crystal & symmetry & case & functional & result \\
\hline
rhombohedral beryllium & R-3m, No. 166 & spin-orbit: if heavy & r²SCAN & logarithmic mean energy of the phonons that couple 60.1 meV; product of λ and the phonons' mean square energy in r2SCAN, with any correction for spin-orbit coupling 640 meV² \\
tetragonal C2HfN2Nb2Ta & I4/mmm, No. 139 & - & GGA-PBEsol & logarithmic mean energy of the phonons that couple 21.0 meV; London penetration depth without defects 37 nm; coherence length without defects 29 nm; spread of the superconducting gap over the Fermi surface 29 %; product of λ and the phonons' mean square energy 1345 meV² \\
rhombohedral Cu3H2 & R-3c, No. 167 & - & GGA-PBEsol & logarithmic mean energy of the phonons that couple 36.2 meV; London penetration depth without defects 45 nm; coherence length without defects 37 nm; spread of the superconducting gap over the Fermi surface 56 %; product of λ and the phonons' mean square energy 3130 meV² \\
La6YCd & Fm-3m & - & GGA-PBEsol & logarithmic mean energy of the phonons that couple 7.2 meV; London penetration depth without defects 86 nm; coherence length without defects 37 nm; spread of the superconducting gap over the Fermi surface 18 %; product of λ and the phonons' mean square energy 67 meV² \\
trigonal BSTa & P-3m1, No. 164 & - & r²SCAN & logarithmic mean energy of the phonons that couple 25.2 meV; product of λ and the phonons' mean square energy in r2SCAN 514 meV² \\
Mg3Ti2AlB12 & P6mm & spin-orbit: if heavy & r²SCAN & logarithmic mean energy of the phonons that couple 61.2 meV; London penetration depth without defects in r2SCAN, with any correction for spin-orbit coupling 50 nm; coherence length without defects in r2SCAN, with any correction for spin-orbit coupling 884 nm; spread of the superconducting gap over the Fermi surface in r2SCAN, with any correction for spin-orbit coupling 339 %; product of λ and the phonons' mean square energy in r2SCAN, with any correction for spin-orbit coupling 1806 meV² \\
hexagonal B5BeY2Zr & P-6m2, No. 187 & spin-orbit: if heavy & r²SCAN & logarithmic mean energy of the phonons that couple 36.5 meV; London penetration depth without defects in r2SCAN, with any correction for spin-orbit coupling 51 nm; coherence length without defects in r2SCAN, with any correction for spin-orbit coupling 166 nm; spread of the superconducting gap over the Fermi surface in r2SCAN, with any correction for spin-orbit coupling 120 %; product of λ and the phonons' mean square energy in r2SCAN, with any correction for spin-orbit coupling 1107 meV² \\
rhombohedral GeInTe2 & R-3m, No. 166 & - & GGA-PBEsol & logarithmic mean energy of the phonons that couple 9.5 meV; London penetration depth without defects 51 nm; coherence length without defects 128 nm; spread of the superconducting gap over the Fermi surface 14 %; product of λ and the phonons' mean square energy 96 meV² \\
tetragonal Al2GaIr8Sc4Sn & P4/mmm, No. 123 & - & GGA-PBEsol & logarithmic mean energy of the phonons that couple 12.6 meV; product of λ and the phonons' mean square energy 98 meV² \\
hexagonal C6GeMo4SiZr4 & P-6m2, No. 187 & - & r²SCAN & logarithmic mean energy of the phonons that couple 14.3 meV; London penetration depth without defects in r2SCAN 119 nm; coherence length without defects in r2SCAN 5 nm; spread of the superconducting gap over the Fermi surface in r2SCAN 39 %; product of λ and the phonons' mean square energy in r2SCAN 1101 meV² \\
Sc4Tc3Ni & Im-3m & - & GGA-PBEsol & logarithmic mean energy of the phonons that couple 12.3 meV; London penetration depth without defects 45 nm; coherence length without defects 29 nm; spread of the superconducting gap over the Fermi surface 48 %; product of λ and the phonons' mean square energy 236 meV² \\
rhombohedral NiP3Si4 & R3m, No. 160 & spin-orbit: if heavy & r²SCAN & logarithmic mean energy of the phonons that couple 23.2 meV; product of λ and the phonons' mean square energy in r2SCAN, with any correction for spin-orbit coupling 184 meV² \\
monoclinic PaRu2Y2 & C2/c, No. 15 & - & GGA-PBEsol & logarithmic mean energy of the phonons that couple 10.3 meV; London penetration depth without defects 160 nm; coherence length without defects 5 nm; spread of the superconducting gap over the Fermi surface 32 %; product of λ and the phonons' mean square energy 237 meV² \\
hexagonal InOTi2 & P63/mmc, No. 194 & - & GGA-PBEsol & logarithmic mean energy of the phonons that couple 22.0 meV; London penetration depth without defects 74 nm; coherence length without defects 12 nm; spread of the superconducting gap over the Fermi surface 43 %; product of λ and the phonons' mean square energy 895 meV² \\
hexagonal La2Y & P63/mmc, No. 194 & - & GGA-PBEsol & logarithmic mean energy of the phonons that couple 7.6 meV; London penetration depth without defects 84 nm; coherence length without defects 15 nm; spread of the superconducting gap over the Fermi surface 34 %; product of λ and the phonons' mean square energy 103 meV² \\
orthorhombic B12Ta5Tm & Pmmm, No. 47 & - & GGA-PBEsol & logarithmic mean energy of the phonons that couple 26.7 meV; London penetration depth without defects 40 nm; coherence length without defects 168 nm; spread of the superconducting gap over the Fermi surface 53 %; product of λ and the phonons' mean square energy 1206 meV² \\
Tc3N & P-3m1 & spin-orbit: if heavy & r²SCAN & logarithmic mean energy of the phonons that couple 24.1 meV; London penetration depth without defects in r2SCAN, with any correction for spin-orbit coupling 53 nm; coherence length without defects in r2SCAN, with any correction for spin-orbit coupling 52 nm; spread of the superconducting gap over the Fermi surface in r2SCAN, with any correction for spin-orbit coupling 45 %; product of λ and the phonons' mean square energy in r2SCAN, with any correction for spin-orbit coupling 642 meV² \\